gaseous TaClBr2 (name: dibromochlorotantalum) was studied in binary-encounter-Bethe (BEB) theory on G0W0 levels//ωB97X-D3(BJ) (remark: not checked against measurements; a ground state's spin is unsure), where its peak total electron-impact ionization cross section equals 17.1 Å² and its electron energy at the peak of the ionization cross section equals 62 eV.
Within binary-encounter-Bethe (BEB) theory on Hartree-Fock orbitals with an ωB97M-V threshold, gaseous InMe (name: methylindium) (remark: this method missed its lab check) is found to have a peak total electron-impact ionization cross section of 7.89 Å².
gaseous Rh(CNMe) (name: (methyl isocyanide)rhodium) was studied in binary-encounter-Bethe (BEB) theory on G0W0 levels//ωB97X-D3(BJ) (remark: not checked against measurements), where its peak total electron-impact ionization cross section equals 15.9 Å² and its electron energy at the peak of the ionization cross section equals 70 eV.
gaseous CO2 (name: carbon dioxide) was studied in binary-encounter-Bethe (BEB) theory on G0W0 levels//ωB97X-D3(BJ) (remark: this method missed its lab check), where its peak total electron-impact ionization cross section equals 4.11 Å².
gaseous GeCl2(OEt) (name: dichloro(ethoxo)germanium) was studied in binary-encounter-Bethe (BEB) theory on Hartree-Fock orbitals with an ωB97M-V threshold (remark: this method missed its lab check), where its peak total electron-impact ionization cross section equals 15.3 Å².
gaseous Si(SiH3)F2 (name: difluoro(silyl)silicon) was studied in binary-encounter-Bethe (BEB) theory on G0W0 levels//ωB97X-D3(BJ) (remark: this method missed its lab check), where its peak total electron-impact ionization cross section equals 9.34 Å².
gaseous GaH2(hmds) (name: (bis(trimethylsilyl)amido)dihydridogallium) was studied in binary-encounter-Bethe (BEB) theory on G0W0 levels//ωB97X-D3(BJ) (remark: this method missed its lab check), where its peak total electron-impact ionization cross section equals 32.2 Å².
Within binary-encounter-Bethe (BEB) theory on G0W0 levels//ωB97X-D3(BJ), gaseous CF3CH=CF2 (name: 1,1,3,3,3-pentafluoropropene) (remark: this method missed its lab check) is found to have a peak total electron-impact ionization cross section of 10.7 Å².
gaseous WCl3Br (name: bromotrichlorotungsten) was studied in binary-encounter-Bethe (BEB) theory on G0W0 levels//ωB97X-D3(BJ) (remark: not checked against measurements), where its peak total electron-impact ionization cross section equals 19.5 Å² and its electron energy at the peak of the ionization cross section equals 66 eV.
Within binary-encounter-Bethe (BEB) theory on G0W0 levels//ωB97X-D3(BJ), gaseous Se(OH)(OiPr) (name: hydroxo(isopropoxo)selenium) (remark: this method missed its lab check) is found to have a peak total electron-impact ionization cross section of 16.5 Å².
gaseous Mg(OAc) (name: (acetato)magnesium) was studied in binary-encounter-Bethe (BEB) theory on G0W0 levels//ωB97X-D3(BJ) (remark: this method missed its lab check), where its peak total electron-impact ionization cross section equals 10.6 Å².
gaseous tBuCOOH (name: pivalic acid) was studied in binary-encounter-Bethe (BEB) theory on G0W0 levels//ωB97X-D3(BJ) (remark: this method missed its lab check), where its peak total electron-impact ionization cross section equals 16.4 Å².
gaseous [LiH]2 (name: lithium hydride dimer) was studied in binary-encounter-Bethe (BEB) theory on Hartree-Fock orbitals with an ωB97M-V threshold (remark: this method missed its lab check), where its peak total electron-impact ionization cross section equals 5.62 Å².
gaseous SiF2(NEt2) (name: (diethylamido)difluorosilicon) was studied in binary-encounter-Bethe (BEB) theory on Hartree-Fock orbitals with an ωB97M-V threshold (remark: this method missed its lab check), where its peak total electron-impact ionization cross section equals 16.3 Å².
gaseous Zn(dmae)2 (name: bis(2-dimethylaminoethoxo)zinc) was studied in binary-encounter-Bethe (BEB) theory on Hartree-Fock orbitals with an ωB97M-V threshold (remark: this method missed its lab check), where its peak total electron-impact ionization cross section equals 29.7 Å².
Within binary-encounter-Bethe (BEB) theory on G0W0 levels//ωB97X-D3(BJ), gaseous WClBr4 (name: tetrabromochlorotungsten) (remark: not checked against measurements) is found to have a peak total electron-impact ionization cross section of 25.8 Å² and an electron energy at the peak of the ionization cross section of 62 eV.